Calculated properties

- VPtS2Se2 [C2/m], sheet, 1 layer: r²SCAN+D3(BJ) net magnetic moment μ 0.18 μB per atom
- Co1 Mn2 Zn1, thin (110)-oriented layer, about 8 Å thick, with Hg for the outermost Zn: HSE12s net magnetic moment μ 2.52 μB per atom
- Co3 Ni3 Pd1(100) surface [I4mm, #107], 5.0 Å film: r2SCAN net magnetic moment μ 1.24 μB per atom
- Co1 Ni1 Ta1(100) surface [I4mm, #107], 6.2 Å film: r2SCAN net magnetic moment μ 0.24 μB per atom
- Ge1 Mg1 Mn1(100) surface [P4/nmm, #129], 5.7 Å film: r²SCAN+rVV10 net magnetic moment μ 1.09 μB per atom
- Co3 Ni1 Pd1(11-20) surface [R3m, #160], 5.1 Å film: HSE06 (remark: doubtful: the run may have ended in a false, metastable or unconverged electronic or spin state) net magnetic moment μ 1.49 μB per atom
- Co2Cu2Al [I4/mmm]: r2SCAN (remark: doubtful: it relaxed to a cell whose proportions differ from the given one's by over 8%) net magnetic moment μ 0.61 μB per atom
- Ti3Pd3Ge2Si, (10-10) film, about 11 Å thick (on the ordered crystal's own axes), with Sn for the outermost Ge: r2SCAN net magnetic moment μ 0.22 μB per atom
- Y2FeGa6, (111) film, about 15 Å thick (on the ordered crystal's own axes), with Al for the outermost Ga: HSE06 net magnetic moment μ 0.26 μB per atom
- Fe6Pd8CoNi [Cmmm]: BEEF-vdW net magnetic moment μ 1.44 μB per atom
- Pd2 Ti1 Zn3(110) surface [P4mm, #99], 4.5 Å film: PBEsol net magnetic moment μ 0.00 μB per atom
- Gd1 O4 Sr2(100) surface [Pbam, #55], 15.3 Å film: PBEsol net magnetic moment μ 0.86 μB per atom
- L21 GdPd2In(110) surface, 9.5 Å film: r2SCAN net magnetic moment μ 1.81 μB per atom
- MnSb2 [Pa-3], (001) surface, 12.9 Å film: PBEsol net magnetic moment μ 0.76 μB per atom
- RuRhCoAl [P3m1], (11-20) surface, 5.4 Å film: HISS net magnetic moment μ 1.16 μB per atom
- Y2MnSeS3 [R-3m]: r2SCAN net magnetic moment μ 0.71 μB per atom
- Ag3 Li1 O6 Ru2(010) surface [C2/m, #12], 13.3 Å film: HSE12 net magnetic moment μ 0.27 μB per atom
- Ba1 Co1 O3(100) surface [Cmcm, #63], 5.7 Å film: r²SCAN+rVV10 net magnetic moment μ 0.60 μB per atom
- Ge2 Mn3 [R-3m, #166]: LDA net magnetic moment μ 1.00 μB per atom
- Cr2Se2ClI [Pmm2], sheet, 1 layer: revTPSS net magnetic moment μ 1.00 μB per atom
- Ir5 Mn1, thin (010)-oriented layer, about 11 Å thick, with Pt for the outermost Ir: vdW-DF-cx net magnetic moment μ 0.50 μB per atom
- Co1 Cu1 Ni1 Ti1 [P4mm, #99]: PBEsol net magnetic moment μ 0.05 μB per atom
- VSnS2Se2 [P2/m]: LDA net magnetic moment μ 0.06 μB per atom
- FrVTe2 [C2/c]: PBEsol net magnetic moment μ 0.12 μB per atom